formula, symmetry, case, functional, remark, result
VNb5Sn2, P-4m2, -, GGA-PBEsol, -, ΔEf -0.2 eV/atom
Cu6V2S4TeSe3, Cm, "+1% biaxial strain in the (001) plane, other dimensions held", r²SCAN, doubtful, electron band mass 1.62 mₑ
Ag3Au4Mn2, "C2/m, #12", -, GGA-PBEsol, -, ΔEf 0.0 eV/atom
Al8Ti, "I4/mmm, #139", -, r²SCAN, -, "near-Fermi-level density of states (DOS, window half-width ≈ 0.2 eV) 0.525 states/eV per atom"
Hf5C4N, R-3m, -, SevenNet-0 (machine-learned potential), -, elastic stiffness coefficient c44 156.8 GPa; VRH Poisson's ratio 0.268; longitudinal sound velocity vl (polycrystalline) 5.847 km s⁻¹; polycrystalline transverse sound velocity 3.289 km s⁻¹; Debye temperature from elastic constants 470.9 K
CdPb4Te5, "I4/mmm, #139", ε_biax = -1% in the (001) plane, r²SCAN, -, energy difference ΔE with respect to the unstrained lattice 2.571 meV atom⁻¹; average in-plane stress (σxx + σyy)/2 (tensile > 0) -1.196 GPa
CrAgLiO4, "I-4, #82", lattice fixed to that of LiAgMoO4, MACE-MPA-0 (machine-learned potential), -, isotropic shear modulus μ (Hill approximation) 11.37 GPa; E_VRH 29.06 GPa; elastic stiffness coefficient c11 30.35 GPa; elastic stiffness coefficient c12 11.73 GPa; elastic stiffness coefficient c13 19.17 GPa; elastic stiffness coefficient c33 42.67 GPa
PtPd2Sc3Li3Si3, "Imm2, #44", -, revTPSS, doubtful, hole effective mass (harmonic mean over directions) 0.352 mₑ
Cu4PtRh3, "P2/m, #10", external pressure of 4 GPa, OFR2, -, "near-Fermi-level density of states (DOS, window half-width ≈ 0.2 eV) 0.887 states/eV per atom"
CrUBa2O6, "Fm-3m, #225", -, HSE, -, calculated VBM–CBM gap 3.8 eV
CoNiAl, P3m1, -, vdW-DF-cx, -, "near-Fermi-level density of states (DOS, window half-width ≈ 0.2 eV) 1.009 states/eV per atom; spin polarization near EF -50.16 %; maximum spin magnetic moment on a single atom 1.640 μ_B"
NbSc2SbO8, "Cmmm, #65", -, DD-r2SCANH, -, calculated minimum vertical band gap 3.595 eV